DFT results

ωB97M(2) with measured sublimation enthalpies and rev-vdW-DF2's formation energy of the solid gives the reaction Al(CH3CH(CH2)CH3)3(g) + Ru(EtCp)2(g) → RuAl(s) + 7/4 EtCpH(g) + 3 CH3C(CH2)CH3(g) + 7/8 C2H4(g) (EtCpH: 1-ethylcyclopentadiene) (remark: the same calculation in ωB97M-V missed its lab check) an enthalpy of reaction at 298 K of 2.06 eV.
RPBE predicts that a Ga dangling bond (two As and one O neighbours) near the interface of Al$_2$O$_3$ on Ga-terminated GaAs(001) (0.8 Å into the GaAs from interface 1, the upper cation-terminated (001) face of GaAs against Al2O3, total charge 0, reaction: Ga• + H2 → Ga-H + H) (remark: one path at one site in one model; not checked against measurements) has a reaction energy from isolated reactants to isolated products of 1.71 eV.
r2SCAN+rVV10//rev-vdW-DF2 predicts that SiHI adsorbed on Si-terminated HfSi(210) (axes b < c < a) (remark: the same calculation in rev-vdW-DF2 missed its lab check) has a formation energy (gas-phase references: SiH$_4$, HI, H$_2$) of -2.00 eV.
PBEsol on rescaled r2SCAN geometries gives a freestanding [110]-oriented nanowire, 0.92 nm in diameter, of cubic AlNb$_3$ [Pm-3n] (28 atoms per unit cell, composition Al$_7$Nb$_{21}$) (remark: functionals differ widely on its moments) a maximum magnetic moment per atomic site of 0.00 Bohr magnetons.
r2SCAN+rVV10 gives the band of the antisymmetric N-H stretch of weakly hydrogen-bonded NH2 bonded to Si (one mode per cell) at the reacting site after the step N-H* + Hf(NEtMe)4 → N-Hf(NEtMe)3* + HNEtMe on β-phase Si$_3$N$_4$ (0001) surface with areal densities of 6.0 NH$_2$/nm² and 6.0 NH/nm² (cell covering 1.5 square nanometres) (remark: the product may have lower forms) a mean bond length ⟨r⟩ of the stretching bonds of 1.011 Å, a k$_∥$ (Cartesian, interatomic, along the bond) of 41.8 eV/Å² and a d$_{HB}$(H···N) of 2.34 Å.
r²SCAN predicts that a Zn atom (bonded to 4 O; 3.07 Å from the defect) at interstitial H (charge -1; as a hydroxyl; nearest metals Zn at 2.7 Å, In at 2.7 Å, Zn at 2.8 Å, Zn at 3.1 Å and Zn at 3.1 Å) in amorphous InZnO_x (In/Zn = 1/2) (remark: such values missed their lab check; a learned potential made the glass; it may ionize in a larger cell; metals trap two of the electrons, and in HSE06 such forms are almost never as stable as charge +1; includes a lasting rearrangement of the glass) has a nuclear quadrupole coupling constant C_Q of ⁶⁷Zn of -27.4 MHz and a quadrupole asymmetry parameter η of 0.87.
harmonic transition-state theory on r2SCAN+rVV10//rev-vdW-DF2 predicts that the reaction Al(CH3CH(CH2)CH3)2(Cp)* → Al(CH3CH(CH2)CH3)(Cp)* + CH3CH(CH2)CH3* on Al-terminated NiAl(100) (remark: the same calculation in rev-vdW-DF2 missed its lab check on barriers; a bond is so stretched that an adsorbate may be little more than its pieces; an adsorbate's ring lies on the surface, and has nearly left its metal) has a base-10 logarithm of the forward reaction rate constant in s⁻¹ at 200 °C of 6.1, a base-10 logarithm of the forward reaction rate constant in s⁻¹ at 300 °C of 7.2 and a base-10 logarithm of the forward reaction rate constant in s⁻¹ at 400 °C of 7.9.
r²SCAN predicts that an O atom (bonded to 2 In and 1 Zn; 3.86 Å from the defect) at an O vacancy (charge 0; the missing O was bonded to 1 In, 1 Ga and 2 Zn; nearest metals Ga at 1.5 Å, Zn at 1.7 Å, Zn at 2.1 Å, In at 2.4 Å and Zn at 3.4 Å) in a-In–Ga–Zn–O with cation ratio In:Ga:Zn = 4:2:3 (remark: not checked against measurements; a learned potential made the glass; with the core hole its sign may differ) has an O 1s binding energy shift in the initial-state approximation, relative to the O mean in the pristine film of -0.39 eV and an O 1s BE shift (initial state only, same atom, defective minus pristine) of -0.10 eV.
HSE06 on r2SCAN geometries gives an O atom (bonded to 3 Ga and 1 Zn; to 2 Ga and 1 Zn without the defect; 3.84 Å from the defect) at interstitial H (charge +1; as a hydroxyl; nearest metals Ga at 2.5 Å, Ga at 2.5 Å, Zn at 2.9 Å, In at 3.0 Å and In at 3.9 Å) in amorphous In-Ga-Zn oxide (In:Ga:Zn = 1:2:1) (remark: such values missed their lab check; a learned potential made the glass) a ¹⁷O NMR quadrupolar coupling parameter C_Q of 5.70 MHz.
r2SCAN with semicore states predicts that a Ga atom (bonded to 4 O at 1.83 to 2.02 Å) in amorphous In-Ga-Zn oxide (In:Ga:Zn = 1:3:2) (defect-free, quenched sample 8) (remark: such values missed their lab check; a learned potential made the glass) has a nuclear quadrupole coupling constant C_Q of ⁷¹Ga of -23.7 MHz.
LC-ωPBE-D3(BJ)/SMD//B3LYP-D4 predicts that the Si-Si bond-breaking attack of OH⁻(aq) on the Si(OH)$_3$-Si(SiH$_3$)$_3$ cluster model of silicon (associative pathway, 3 additional explicit waters, etchant concentration 1 mol/L) (remark: this method missed its lab check; in ωB97M-V/SMD it lies below a neighboring minimum, so is no barrier from that side) has a relative Gibbs energy of TS2 (Si-Si cleavage, 25 °C, separated reactants = 0) of 20.8 kJ/mol.
rev-vdW-DF2 gives N-terminated ε-TaN(10-11) with one Ta atom 0.9 Å below the surface replaced by Ni (remark: this method missed its lab check on pure metals; a host atom moved far off its site) an energy of substituting an atom from ferromagnetic solid nickel for tantalum, with the removed atom going to solid tantalum of 2.10 eV and an energy of segregation from the corresponding site 3.3 Å deep to this site (negative if favorable) of -1.08 eV.
r²SCAN gives $\mathrm{P_{i}}$ migration in cubic Al [Fm-3m] (highest saddle point along the three-dimensional migration path, P with 4 Al in its first coordination shell) a nearest P–Al separation of 2.22 Å, a distance between the P atom and the closest Al site of the perfect lattice of 1.68 Å and a jump length λ of the phosphorus atom of 1.29 Å.
r2SCAN ΔSCF gives an O atom (neighbours Ga at 1.86 Å (which has 4 O), Ga at 1.86 Å (4 O), Ga at 1.90 Å (4 O)) in amorphous GaZnO_x (Ga/Zn = 5/1) (defect-free, melt-quenched sample 7) (remark: not checked against measurements; a learned potential made the glass) a XPS chemical shift ΔE$_b$ of the O 1s level relative to its mean in the defect-free film of 0.18 eV.
r2SCAN-D4//rev-vdW-DF2 gives the sublimation 1/2 La2(C5H4Me)4(OiPr)2(s) → LaC15H21O(g) (molecular crystal, P21/c symmetry, primitive-cell Z = 2, hypothetical structure with the Y analogue as template) (remark: the same calculation in rev-vdW-DF2 missed its lab check on differences between like compounds) an energy of sublimation in the static-lattice approximation of 184.5 kJ/mol and a Δ$_{sub}$H at 298 K (approximated by static Δ$_{sub}$E − 2RT) of 179.6 kJ/mol.
DD-RSH-CAM gives a $\mathrm{In_{Cd}}$ center in cubic ordered Mg$_{0.75}$Cd$_{0.25}$Te [P-43m] (alloy with an ordered atomic arrangement) (remark: spin-orbit coupling matters here, and is left out; a charge may not be stable; this method missed its lab check) an E(0/+) - E$_{VBM}$ of 2.59 eV, an E$_{CBM}$ - E(0/+) of 0.77 eV, an E(-/0) - E$_{VBM}$ of 2.64 eV and an E$_{CBM}$ - E(-/0) of 0.71 eV.